Calculated properties

Formula & Symmetry & System & Method & Largest long-lived d-shell local moment in the paramagnetic state [Bohr magnetons] & Maximum instantaneous local moment of a d shell [Bohr magnetons] \\
\hline
TiMoTaO6 & P-31c & -3% uniaxial strain along [11-20] & PBEsol+DMFT & 2.747 & 2.927 \\